{"formula": "MgBC", "sg": "P-6m2", "xc": "PBEsol+D3(BJ)", "electronic DOS in a window of about ±0.2 eV centered on the Fermi energy [states/eV per atom]": 0.167, "⟨vF⟩ [10⁵ m/s]": 11.38}
{"formula": "VMoC", "sg": "I-4m2", "case": "(100) surface plane, 8.3 Å thick", "xc": "r2SCAN", "electronic DOS in a window of about ±0.2 eV centered on the Fermi energy [states/eV per atom]": 0.871}
{"formula": "VMoN2", "sg": "P-6m2", "xc": "PBE", "electronic DOS in a window of about ±0.2 eV centered on the Fermi energy [states/eV per atom]": 0.392, "⟨vF⟩ [10⁵ m/s]": 3.754}
{"formula": "HfTa2Si6", "case": "(001)-cut slab, t_film ≈ 13 Å, surface ∥ parent {0001}_hex, V replacing the outermost Si", "xc": "PBE", "remark": "doubtful", "electronic DOS in a window of about ±0.2 eV centered on the Fermi energy [states/eV per atom]": 0.873}